Simulation summary

With r²SCAN+rVV10, we obtain for an antiparallel bilayer of MoSi2N4 sliding from AbBcBbA BaAcAaB to AbBcBbA CbBaBbC stacking (stacking notation starts at the bottom, capitals mark anions) (remark: not checked against measurements) an interlayer binding energy (in AbBcBbA BaAcAaB stacking) of 29.12 meV/Å², a sliding barrier (out of AbBcBbA BaAcAaB stacking) of 40.17 meV per unit cell, a sliding barrier per area (out of AbBcBbA BaAcAaB stacking) of 5.551 meV/Å², a sliding barrier (out of AbBcBbA CbBaBbC stacking) of 0.75 meV per unit cell and a peak interlayer shear stress (out of AbBcBbA BaAcAaB stacking) of 1166 MPa.
With rev-vdW-DF2, we obtain for a parallel bilayer of PtS2 on H-MoTe2 sliding from AbA BcA to AbA CaB stacking (atomic planes listed from the bottom, A/B/C for anions, layers strained to share one in-plane unit cell) (remark: not checked against measurements; sensitive to the choice of valence shells) an interlayer binding energy (in AbA BcA stacking) of 23.34 meV/Å², a sliding barrier (out of AbA BcA stacking) of 38.59 meV per unit cell, a sliding barrier per area (out of AbA BcA stacking) of 3.567 meV/Å², an interlayer sliding barrier starting from the AbA CaB configuration of 15.09 meV per unit cell and a peak interlayer shear stress (out of AbA BcA stacking) of 814 MPa.
Calculations on a bilayer of WSSe (Se-W-S from the bottom) on MoSSe (Se-Mo-S from the bottom) sliding from AbA BaB to AbA CbC stacking (atomic planes listed from the bottom, A/B/C for anions, layers strained to share one in-plane unit cell) with DFT (LDA) (remark: not checked against measurements; the LDA lacks long-range dispersion) yield an interlayer binding energy for AbA BaB stacking of 13.62 meV/Å².
Calculations on a 5-layer-thick WSe2 film stacked AbA-BaB-AcA-BaB-AbA (stacking notation starts at the bottom, capitals mark anions) with DFT (LDA) (remark: not checked against measurements; the LDA lacks long-range dispersion) yield a layer-layer binding energy per vdW interface of 12.93 meV/Å².